DFT results

formula & symmetry & functional & result \\
\hline
Cs$_3$Ce$_2$AcTe$_6$ & C2/m & r2SCAN+rVV10 & Cs 5p orbital occupancy per atom 6.0; centroid of the occupied Cs 5p PDOS (E$_{VBM}$ = 0) -9.00 eV; Ce 5d orbital occupancy per atom 1.7; Ce 4f orbital occupancy per atom 1.2; centroid of the occupied Ce 4f PDOS (E$_{VBM}$ = 0) -0.14 eV; Ac 6d orbital occupancy per atom 1.8 \\
Hf2MnB2 & P4/mbm & DFT-r2SCAN & Hf 5d orbital occupancy per atom 3.0; centre of gravity of the occupied Hf 5d states with respect to the Fermi energy -2.61 eV; Mn 3d orbital occupancy per atom 5.9; centre of gravity of the occupied Mn 3d states with respect to the Fermi energy -1.27 eV; B 2p orbital occupancy per atom 2.6; centre of gravity of the occupied B 2p states with respect to the Fermi energy -2.97 eV \\
Cs$_2$HgB$_9$Se$_9$ & P$\bar{1}$ & DFT-r2SCAN & Cs 5p orbital occupancy per atom 6.0; centroid of the occupied Cs 5p PDOS (E$_{VBM}$ = 0) -7.93 eV; Hg 5d orbital occupancy per atom 9.9; centroid of the occupied Hg 5d PDOS (E$_{VBM}$ = 0) -6.23 eV; B 2p orbital occupancy per atom 2.3; Se 4p orbital occupancy per atom 4.4 \\
Hf$_2$Pt$_9$Bi & P4/mmm & DFT-r2SCAN & Hf 5d orbital occupancy per atom 2.8; centre of gravity of the occupied Hf 5d states with respect to the Fermi energy -4.39 eV; Pt 5d orbital occupancy per atom 9.0; centre of gravity of the occupied Pt 5d states with respect to the Fermi energy -3.87 eV; Bi 6s orbital occupancy per atom 1.8; centre of gravity of the occupied Bi 6s states with respect to the Fermi energy -11.79 eV \\
Ba$_2$CeThS$_6$ & P2$_1$/c & r2SCAN+rVV10 & Ba 5p orbital occupancy per atom 6.0; centroid of the occupied Ba 5p PDOS (E$_{VBM}$ = 0) -11.68 eV; Ce 5d orbital occupancy per atom 2.2; Ce 4f orbital occupancy per atom 1.0; centroid of the occupied Ce 4f PDOS (E$_{VBM}$ = 0) -0.64 eV; Th 6d orbital occupancy per atom 2.3 \\
Cu$_5$O(PO$_4$)$_3$ & P2$_1$/m & DFT-r2SCAN & Cu 3d orbital occupancy per atom 9.2; centre of gravity of the occupied Cu 3d states with respect to the Fermi energy -2.40 eV; P 3p orbital occupancy per atom 1.0; centre of gravity of the occupied P 3p states with respect to the Fermi energy -6.08 eV; O 2p orbital occupancy per atom 5.1; centre of gravity of the occupied O 2p states with respect to the Fermi energy -4.00 eV \\
BaAgCrSe$_3$ & P2$_1$/m & DFT-r2SCAN & Se 4p orbital occupancy per atom 4.9; centroid of the occupied Se 4p PDOS (E$_{VBM}$ = 0) -2.84 eV \\
LiGeNbO5 & Pnma & DFT-r2SCAN & O 2p orbital occupancy per atom 5.0; centroid of the occupied O 2p PDOS (E$_{VBM}$ = 0) -2.11 eV \\
Sr$_2$Au$_3$InGe$_4$ & P$\bar{4}$m2 & DFT-r2SCAN & Au 5d orbital occupancy per atom 9.6; centre of gravity of the occupied Au 5d states with respect to the Fermi energy -5.24 eV; In 5s orbital occupancy per atom 1.1; centre of gravity of the occupied In 5s states with respect to the Fermi energy -6.38 eV; In 5p orbital occupancy per atom 2.1; centre of gravity of the occupied In 5p states with respect to the Fermi energy -4.48 eV \\
Ce$_2$VZnAs$_2$O$_2$ & P$\bar{4}$m2 & DFT-r2SCAN & O 2p orbital occupancy per atom 4.7; centre of gravity of the occupied O 2p states with respect to the Fermi energy -4.99 eV \\
Ta$_2$VW$_3$ & P4/mmm & DFT-r2SCAN & Ta 5d orbital occupancy per atom 4.0; centre of gravity of the occupied Ta 5d states with respect to the Fermi energy -2.20 eV; V 3d orbital occupancy per atom 3.9; centre of gravity of the occupied V 3d states with respect to the Fermi energy -1.50 eV; W 5d orbital occupancy per atom 5.0; centre of gravity of the occupied W 5d states with respect to the Fermi energy -2.08 eV \\
La3Sc2S7 & Cm & DFT-r2SCAN & La 5d orbital occupancy per atom 1.8; La 4f orbital occupancy per atom 0.2; centre of gravity of the occupied La 4f states with respect to the Fermi energy -3.34 eV; Sc 3d orbital occupancy per atom 1.6; S 3p orbital occupancy per atom 4.7; centre of gravity of the occupied S 3p states with respect to the Fermi energy -4.04 eV \\